Relaxed structures from a DFT study of these cases:
- H2O adsorbed on a full inhibitor layer of butyl(dimethylamino)dimethylsilane (bound by SiMe2(nBu)(NMe2) → SiC8H20N* + ½ H2; 1.9 per nm²) on bare Ru(0001)
- the reaction C8H20NSi* + H2O → SiMe2(nBu)(NMe2) + OH* at a full inhibitor layer of butyl(dimethylamino)dimethylsilane (bound by SiMe2(nBu)(NMe2) → SiC8H20N* + ½ H2; 1.9 per nm²) on bare Ru(0001)

They can include metastable forms and reference structures, such as a clean host or a free molecule. Learned potentials proposed many of the starting structures, and made any amorphous part.

A slab (C16H41N2ORu100Si2), relaxed in r2SCAN+rVV10 with the first 50 atoms held:
162
Lattice="13.485 0 0 -6.7425 11.6784 0 0 0 30" pbc="T T F"
Ru 0 1.557 6
Ru 2.697 1.557 6
Ru 5.394 1.557 6
Ru 8.091 1.557 6
Ru 10.788 1.557 6
Ru -1.349 3.893 6
Ru 1.348 3.893 6
Ru 4.045 3.893 6
Ru 6.742 3.893 6
Ru 9.439 3.893 6
Ru -2.697 6.229 6
Ru 0 6.229 6
Ru 2.697 6.229 6
Ru 5.394 6.229 6
Ru 8.091 6.229 6
Ru -4.046 8.564 6
Ru -1.349 8.564 6
Ru 1.348 8.564 6
Ru 4.045 8.564 6
Ru 6.742 8.564 6
Ru -5.394 10.9 6
Ru -2.697 10.9 6
Ru 0 10.9 6
Ru 2.697 10.9 6
Ru 5.394 10.9 6
Ru 1.348 0.779 8.126
Ru 4.045 0.779 8.126
Ru 6.742 0.779 8.126
Ru 9.439 0.779 8.126
Ru 12.136 0.779 8.126
Ru 0 3.114 8.126
Ru 2.697 3.114 8.126
Ru 5.394 3.114 8.126
Ru 8.091 3.114 8.126
Ru 10.788 3.114 8.126
Ru -1.349 5.45 8.126
Ru 1.348 5.45 8.126
Ru 4.045 5.45 8.126
Ru 6.742 5.45 8.126
Ru 9.439 5.45 8.126
Ru -2.697 7.786 8.126
Ru 0 7.786 8.126
Ru 2.697 7.786 8.126
Ru 5.394 7.786 8.126
Ru 8.091 7.786 8.126
Ru -4.046 10.121 8.126
Ru -1.349 10.121 8.126
Ru 1.348 10.121 8.126
Ru 4.045 10.121 8.126
Ru 6.742 10.121 8.126
Ru 2.702 1.554 10.236
Ru 5.396 1.555 10.248
Ru 4.042 3.897 10.234
Ru 6.741 3.91 10.248
Ru 9.449 3.895 10.245
Ru 1.351 8.564 10.249
Ru 4.038 8.555 10.244
Ru -5.401 10.906 10.236
Ru 2.682 10.906 10.236
Ru -0.003 1.543 10.274
Ru 8.098 1.545 10.254
Ru 10.798 1.549 10.258
Ru -1.346 3.891 10.251
Ru 1.341 3.891 10.252
Ru -2.692 6.226 10.257
Ru -0.001 6.228 10.251
Ru 2.7 6.232 10.256
Ru 5.402 6.217 10.281
Ru 8.08 6.222 10.268
Ru -4.047 8.556 10.251
Ru -1.35 8.563 10.253
Ru 6.752 8.569 10.253
Ru -2.682 10.9 10.255
Ru 0 10.886 10.256
Ru 5.4 10.91 10.25
Ru 1.413 0.776 12.321
Ru 4.004 0.768 12.319
Ru 6.729 0.764 12.317
Ru 9.444 0.755 12.287
Ru -0.006 3.149 12.295
Ru 2.685 3.142 12.272
Ru 5.456 3.092 12.304
Ru 8.104 3.075 12.288
Ru 10.796 3.133 12.288
Ru -1.34 5.443 12.311
Ru 4.017 5.448 12.299
Ru 1.35 5.457 12.303
Ru 9.477 5.458 12.298
Ru -2.697 7.786 12.307
Ru 0.001 7.786 12.305
Ru 2.663 7.762 12.3
Ru 5.398 7.794 12.3
Ru 8.132 7.791 12.3
Ru -4.045 10.061 12.272
Ru -1.345 10.095 12.309
Ru 1.338 10.108 12.304
Ru 4.025 10.1 12.291
Ru 6.687 10.09 12.346
Ru 12.15 0.81 12.404
Ru 6.751 5.451 12.424
O 2.775 0.932 14.035
C 6.661 2.47 14.014
C 5.357 9.611 14.027
H 4.211 9.848 14.129
H 7.778 2.696 14.177
H 6.561 1.435 14.43
H 5.383 8.584 14.442
H 3.828 4.653 14.481
H 2.86 0.134 14.573
N 12.205 0.816 14.737
H 10.66 2.249 14.784
H -0.566 2.804 14.842
H 8.811 4.398 14.833
N 6.859 5.263 14.768
H 10.091 0.571 14.875
H 0.706 1.566 14.929
H 8.767 6.165 14.857
H 3.693 3.017 15.05
H -5.186 10.479 14.968
H 5.195 6.532 15.089
C 10.873 1.261 15.21
C -0.307 1.814 15.243
Si 5.993 3.73 15.227
C 8.268 5.26 15.226
H 6.789 7.317 15.188
C 4.139 3.99 15.312
Si 5.882 10.821 15.341
C 6.223 6.414 15.434
H 1.732 5.197 15.57
C -5.818 10.626 15.846
H 1.595 3.589 16.243
H 10.845 1.339 16.304
H -0.348 1.875 16.341
H 8.324 5.254 16.322
H 7.746 9.712 16.444
C 1.977 4.594 16.454
H 6.231 6.294 16.528
H -5.439 11.452 16.452
C 3.495 4.515 16.595
H 3.783 10.685 16.665
H 3.883 5.513 16.832
H 4.682 8.37 16.76
C 4.843 10.523 16.891
H 7.613 2.958 16.977
C 6.558 3.239 16.95
H 5.978 2.367 17.266
H 3.754 3.876 17.448
C 5.004 9.122 17.491
H 0.204 5.194 17.556
H 5.107 11.273 17.649
H 6.391 4.023 17.694
C 1.289 5.171 17.682
H 6.06 8.912 17.699
H 1.62 6.196 17.868
H 1.513 4.584 18.576
H 3.143 9.076 18.563
H 4.13 6.758 18.715
C 4.207 8.927 18.777
C 4.426 7.555 19.401
H 4.489 9.708 19.491
H 5.48 7.404 19.65
H 3.847 7.433 20.318

A molecule (C8H21NSi), relaxed in r2SCAN+rVV10:
31
C8H21NSi
Si -0.244 -0.257 1.297
C 0.246 -0.635 3.064
H -0.311 -1.49 3.454
H 1.31 -0.86 3.159
H 0.041 0.223 3.71
C -2.099 -0.025 1.24
H -2.474 0.289 0.265
H -2.619 -0.942 1.526
C -0.07 1.883 -3.004
C -0.355 1.623 -1.532
C 0.918 1.506 -0.702
C 0.675 1.318 0.799
H 0.53 1.076 -3.433
H 0.488 2.812 -3.137
H -0.989 1.96 -3.587
H -0.94 0.703 -1.434
H -0.979 2.427 -1.125
H 1.529 2.401 -0.873
H 1.506 0.663 -1.085
H 1.639 1.314 1.322
H 0.135 2.186 1.2
C -0.616 -2.098 -0.808
N 0.186 -1.588 0.28
C 1.561 -2.033 0.206
H -0.25 -1.76 -1.791
H -1.653 -1.778 -0.709
H -0.605 -3.195 -0.819
H 2.03 -1.763 -0.752
H 1.633 -3.124 0.309
H 2.158 -1.586 1.003
H -2.38 0.749 1.959

A slab (C16H41N2ORu100Si2), relaxed in r2SCAN+rVV10 with the first 50 atoms held:
162
Lattice="13.485 0 0 -6.7425 11.6784 0 0 0 30" pbc="T T F"
Ru 0 1.557 6
Ru 2.697 1.557 6
Ru 5.394 1.557 6
Ru 8.091 1.557 6
Ru 10.788 1.557 6
Ru -1.348 3.893 6
Ru 1.348 3.893 6
Ru 4.045 3.893 6
Ru 6.742 3.893 6
Ru 9.44 3.893 6
Ru -2.697 6.228 6
Ru 0 6.228 6
Ru 2.697 6.228 6
Ru 5.394 6.228 6
Ru 8.091 6.228 6
Ru -4.045 8.564 6
Ru -1.348 8.564 6
Ru 1.348 8.564 6
Ru 4.045 8.564 6
Ru 6.742 8.564 6
Ru -5.394 10.9 6
Ru -2.697 10.9 6
Ru 0 10.9 6
Ru 2.697 10.9 6
Ru 5.394 10.9 6
Ru 1.348 0.779 8.126
Ru 4.045 0.779 8.126
Ru 6.742 0.779 8.126
Ru 9.44 0.779 8.126
Ru 12.136 0.779 8.126
Ru 0 3.114 8.126
Ru 2.697 3.114 8.126
Ru 5.394 3.114 8.126
Ru 8.091 3.114 8.126
Ru 10.788 3.114 8.126
Ru -1.348 5.45 8.126
Ru 1.348 5.45 8.126
Ru 4.045 5.45 8.126
Ru 6.742 5.45 8.126
Ru 9.44 5.45 8.126
Ru -2.697 7.786 8.126
Ru 0 7.786 8.126
Ru 2.697 7.786 8.126
Ru 5.394 7.786 8.126
Ru 8.091 7.786 8.126
Ru -4.045 10.121 8.126
Ru -1.348 10.121 8.126
Ru 1.348 10.121 8.126
Ru 4.045 10.121 8.126
Ru 6.742 10.121 8.126
Ru 2.701 1.557 10.215
Ru -1.351 3.893 10.247
Ru 4.034 3.9 10.244
Ru 6.741 3.909 10.248
Ru 9.45 3.896 10.246
Ru -4.046 8.559 10.25
Ru 4.038 8.557 10.247
Ru -5.398 10.902 10.239
Ru 2.685 10.904 10.241
Ru 5.398 10.909 10.25
Ru -0.003 1.542 10.269
Ru 8.099 1.547 10.253
Ru 5.391 1.554 10.253
Ru 10.796 1.552 10.254
Ru 1.35 3.897 10.258
Ru -2.692 6.23 10.257
Ru 0.002 6.229 10.254
Ru 2.7 6.233 10.261
Ru 5.401 6.217 10.287
Ru 8.083 6.226 10.263
Ru -1.348 8.563 10.254
Ru 1.353 8.564 10.251
Ru 6.751 8.571 10.25
Ru -2.684 10.896 10.257
Ru 0.003 10.888 10.26
Ru 1.384 0.777 12.293
Ru 4.023 0.767 12.307
Ru 6.733 0.756 12.312
Ru 9.441 0.759 12.286
Ru 2.697 3.093 12.302
Ru 5.467 3.101 12.306
Ru 8.101 3.076 12.289
Ru 10.798 3.134 12.284
Ru -0.029 3.156 12.285
Ru 4.021 5.444 12.312
Ru -1.335 5.45 12.309
Ru 1.351 5.453 12.305
Ru 9.48 5.463 12.296
Ru -2.693 7.794 12.307
Ru 0.003 7.78 12.305
Ru 2.668 7.769 12.304
Ru 5.396 7.794 12.298
Ru 8.129 7.804 12.295
Ru -4.042 10.066 12.287
Ru -1.351 10.108 12.308
Ru 1.343 10.107 12.306
Ru 4.029 10.099 12.297
Ru 6.693 10.098 12.343
Ru 12.141 0.816 12.403
Ru 6.78 5.461 12.417
O 2.745 1.504 13.872
C 5.39 9.652 14.049
C 6.631 2.545 14.058
H 7.76 2.707 14.189
H 4.256 9.902 14.161
H 6.491 1.525 14.482
H 4.053 5.089 14.509
H 5.422 8.635 14.477
N 12.173 0.848 14.736
N 7.018 5.333 14.742
H 8.996 6.083 14.726
H 2.857 1.332 14.815
H 10.516 2.147 14.788
H 8.896 4.314 14.78
H 10.087 0.429 14.875
H 0.602 1.751 14.906
H -0.76 2.883 14.856
H -5.067 11.179 14.888
H 3.661 3.477 15.004
C 8.438 5.234 15.147
H 5.46 6.708 15.123
H 7.092 7.409 15.065
C 10.811 1.18 15.212
C -0.419 1.914 15.245
Si 6.061 3.877 15.242
C 4.248 4.349 15.315
Si 5.975 10.885 15.317
C 6.502 6.548 15.397
H 2.111 5.99 15.591
C -5.689 10.839 15.717
H -5.41 9.797 15.9
H 1.626 4.417 16.168
H 8.536 5.274 16.241
H 10.778 1.25 16.307
H -0.443 1.961 16.345
C 2.204 5.308 16.444
H 6.587 6.472 16.491
C 3.67 4.921 16.609
H -5.461 11.411 16.621
H 3.993 10.613 16.797
H 4.236 5.806 16.921
H 5.083 8.395 16.881
C 5.077 10.552 16.946
H 7.617 3.05 17.023
C 6.586 3.409 16.984
H 5.946 2.599 17.345
H 3.774 4.196 17.425
H 0.573 6.23 17.541
C 5.413 9.191 17.56
H 6.484 4.238 17.69
C 1.617 5.952 17.689
H 6.498 9.073 17.663
H 5.33 11.346 17.662
H 2.167 6.86 17.951
H 1.668 5.278 18.548
H 3.678 9.062 18.822
H 4.762 6.795 18.88
C 4.765 8.964 18.923
C 5.112 7.608 19.522
H 6.193 7.496 19.638
H 5.081 9.763 19.604
H 4.655 7.472 20.503
